Ca2Pd2In (C2/c)
functional: r²SCAN
closest Pd–In contact distance: 2.70 Å
first-neighbor distance r(Pd–Pd): 2.70 Å
closest Ca–Pd contact distance: 3.04 Å

WFeB (Pnma)
functional: r²SCAN
calculated Eg^SOC: 0.00 eV